| crystal | symmetry | system | functional | remark | result |
|---|---|---|---|---|---|
| cubic BN | No. 216 | carbon incorporated on the boron sublattice next to magnesium incorporated on the boron sublattice, charge -1, spin 1/2, about C1 symmetry, nucleus: N with 3 B at 1.49 to 1.50 Å, 2.09 Å from the atom with the most spin | hybrid DFT (HSE06) | this charge is never the stable one | isotropic hyperfine parameter A_iso of ¹⁴N 72.8 MHz; axial part b of the ¹⁴N hyperfine interaction (A∥ = a_iso + 2b) 9.98 MHz; ¹⁴N quadrupole coupling constant e²qQ/h -1.68 MHz; asymmetry parameter η 0.06; Voronoi spin population of the atom 0.179 electrons; Ns↑ − Ns↓ in the atom's PAW sphere 0.025 electrons |
| wurtzite AlN | P63mc | Ge on Al's site next to Y on Al's site, charge 0, spin 1/2, about C1 symmetry, nucleus: N with 3 Al at 1.87 to 1.92 Å and 1 Ge at 1.95 Å, 1.95 Å from the atom with the most spin | hybrid DFT (HSE06) | this charge is never the stable one | isotropic hyperfine parameter A_iso of ¹⁴N 62.8 MHz; axial part b of the ¹⁴N hyperfine interaction (A∥ = a_iso + 2b) 5.58 MHz; ¹⁴N quadrupole coupling constant e²qQ/h 1.63 MHz; asymmetry parameter η 0.22; Voronoi spin population of the atom 0.126 electrons; Ns↑ − Ns↓ in the atom's PAW sphere 0.021 electrons |
| wurtzite GaN | - | manganese incorporated on the gallium sublattice next to scandium incorporated on the gallium sublattice, charge +2, spin 1, about Cs symmetry, nucleus: N with 1 Mn at 1.80 Å and 3 Ga at 2.04 Å, 1.8 Å from the atom with the most spin, mean of 2 alike | PBEsol on HSE06 geometries | - | isotropic hyperfine parameter A_iso of ¹⁴N -1.40 MHz; axial part b of the ¹⁴N hyperfine interaction (A∥ = a_iso + 2b) -1.24 MHz; ¹⁴N quadrupole coupling constant e²qQ/h 0.63 MHz; Voronoi spin population of the atom 0.013 electrons |